DFT results

1. bare Ru(0001), reaction Hf(NMe2)4 → C8H23HfN4* + H* (by C-H scission; Hf(NMe2)4 = tetrakis(dimethylamido)hafnium) at a full inhibitor layer of butanoic acid (bound by nPrCOOH → C4H7O2* + ½ H2; 6.3 per nm²), less one molecule per cell,, 1.57 nm² cell: r2SCAN+rVV10 transition-state Bader charge of the reacting Ru atom -0.02 e, transition-state Bader charge of the reacting C atom 0.66 e, transition-state Bader charge of the reacting H atom -0.21 e